When CdMoF6 [R-3] (on the lattice of ZnMoF6) is calculated with LDA, the net magnetic moment μ is 0.25 μB per atom.
We ran PET-OMat-S (machine-learned potential) on In2Zr2Se3S3 [Pm, monoclinic] (+1% biaxial strain in the (001) plane) and found that its E(ε) − E(0) is 0.899 meV atom⁻¹ and its half-trace of the in-plane stress tensor (compression negative) is 0.534 GPa.